crystal, space group, case, lab value, theory, result
Sn5Si3, "P1, #1", (001) in-plane biaxial strain of -1.6%, -, PBEsol, unit-cell edge length a 6.100 Å; cell parameter along the b axis 6.387 Å; cell length c 6.528 Å; ρ 5.610 g/cm^3; nearest-neighbor distance averaged over all atoms 2.543 Å; minimum first-shell distance around Sn 2.582 Å
Ba2SrTi3O9, Amm2, +2.4% biaxial strain in the (001) plane, -, PBEsol, unit-cell edge length a 4.030 Å; cell parameter along the b axis 5.753 Å; cell length c 16.68 Å; ρ 5.580 g/cm^3; nearest-neighbor distance averaged over all atoms 2.065 Å; minimum first-shell distance around Sr 2.602 Å
TaTi, "Cmmm, #65", under uniaxial strain of -2.4% in the [100] direction, -, PBE, unit-cell edge length a 3.198 Å; cell parameter along the b axis 4.694 Å; cell length c 4.693 Å; ρ 10.79 g/cm^3; nearest-neighbor distance averaged over all atoms 2.840 Å; minimum first-shell distance around Ta 2.840 Å
Al2GaN3, "Immm, #71", -, -, PBEsol, unit-cell edge length a 2.905 Å; cell parameter along the b axis 4.107 Å; cell length c 8.719 Å; ρ 5.290 g/cm^3; nearest-neighbor distance averaged over all atoms 2.030 Å; minimum first-shell distance around N 2.019 Å
SnGeO4, P21/c, +1% biaxial strain in the (001) plane, -, PBE, unit-cell edge length a 5.596 Å; cell parameter along the b axis 4.740 Å; cell length c 5.538 Å; ρ 6.268 g/cm^3; nearest-neighbor distance averaged over all atoms 1.937 Å; minimum first-shell distance around Sn 2.057 Å
AuCsBr2Cl, "Cm, #8", (100) in-plane biaxial strain of +1%, -, PBEsol, unit-cell edge length a 10.68 Å; cell parameter along the b axis 10.85 Å; cell length c 7.776 Å; ρ 5.422 g/cm^3; nearest-neighbor distance averaged over all atoms 2.693 Å; minimum first-shell distance around Cs 3.793 Å
W3Ti2CN4, "P3m1, #156", (0001) in-plane biaxial strain of -1.5%, -, PBEsol, unit-cell edge length a 2.826 Å; cell length c 13.97 Å; ρ 12.29 g/cm^3; nearest-neighbor distance averaged over all atoms 2.126 Å; minimum first-shell distance around Ti 2.102 Å; maximum distance from Ti to its first-shell neighbors 2.187 Å
L12 Ni3Mn, Pm-3m, +0.5% biaxial strain in the (111) plane, "unstrained Ni3Mn (L1_2, Pm-3m): a = 3.59 Å", PBEsol, unit-cell edge length a 3.513 Å; ρ 8.847 g/cm^3; nearest-neighbor distance averaged over all atoms 2.478 Å; minimum first-shell distance around Ni 2.478 Å; maximum distance from Ni to its first-shell neighbors 2.490 Å; out-of-plane strain ε⊥ for the (111) orientation -0.257 %
AlBAs2, "R3m, #160", under uniaxial strain of +1.2% in the [1-100] direction, -, PBE, unit-cell edge length a 3.750 Å; cell length c 18.70 Å; ρ 4.133 g/cm^3; nearest-neighbor distance averaged over all atoms 2.200 Å; minimum first-shell distance around As 2.088 Å; maximum distance from As to its first-shell neighbors 2.486 Å
TmV4GeSi, Pnnm, -, -, PBE, unit-cell edge length a 6.979 Å; cell parameter along the b axis 15.37 Å; cell length c 4.261 Å
GaAgOTe, "R3m, #160", external pressure of 4 GPa, -, LDA, unit-cell edge length a 3.069 Å; cell length c 24.46 Å; ρ 8.018 g/cm^3; nearest-neighbor distance averaged over all atoms 2.461 Å; minimum first-shell distance around Ag 2.983 Å; maximum distance from Ag to its first-shell neighbors 3.124 Å
Ni2PtTiSi4, "Pm, #6", -, -, PBEsol, unit-cell edge length a 5.635 Å; cell parameter along the b axis 3.076 Å; cell length c 6.165 Å; ρ 7.345 g/cm^3; nearest-neighbor distance averaged over all atoms 2.362 Å; lattice angle β of the conventional cell 90.92 °
rock-salt KF, -, -, "a = 5.35 Å (single crystal), density 2.48 g/cm³ (carobbiite)", r2SCAN, unit-cell edge length a 5.317 Å; ρ 2.567 g/cm^3; nearest-neighbor distance averaged over all atoms 2.658 Å; minimum first-shell distance around F 2.658 Å; maximum distance from F to its first-shell neighbors 2.658 Å
Pb3C2Ge, "P3m1, #156", external pressure of 1 GPa, -, LDA, unit-cell edge length a 3.647 Å; cell length c 22.01 Å; ρ 9.406 g/cm^3; nearest-neighbor distance averaged over all atoms 2.395 Å; minimum first-shell distance around Ge 2.745 Å; maximum distance from Ge to its first-shell neighbors 3.169 Å
WMoN2, Cc, +1% biaxial strain in the (010) plane, -, r2SCAN, unit-cell edge length a 5.798 Å; cell parameter along the b axis 9.954 Å; cell length c 5.716 Å; ρ 12.40 g/cm^3; nearest-neighbor distance averaged over all atoms 2.160 Å; minimum first-shell distance around Mo 2.139 Å
Na3As, P63/mmc, -, "a = 5.09, c = 8.98 Å (Na3As type), density 2.37 g/cm³ (X-ray density)", PBEsol, unit-cell edge length a 5.043 Å; cell length c 8.977 Å; ρ 2.417 g/cm^3; nearest-neighbor distance averaged over all atoms 2.938 Å